At the GGA-PBEsol level, rhombohedral HfTi2Ta2N5 (#166) shows an energy of formation of -1.57 eV/atom. At the SCAN level, trigonal Sc2MnRh3 (#164) (remark: doubtful: it includes the strain energy of another functional's geometry) shows an energy of formation of -0.95 eV/atom. According to HSE06+D3(BJ), monoclinic ZrNbSnS6 (#8) (remark: doubtful: it includes the strain energy of another functional's geometry) has an energy of formation of -1.13 eV/atom. At the GGA-PBEsol level, rhombohedral La4ZnAg2Ga (#160) (R3m chemical order, 25% hetero-pairs) shows an energy of formation of -0.33 eV/atom.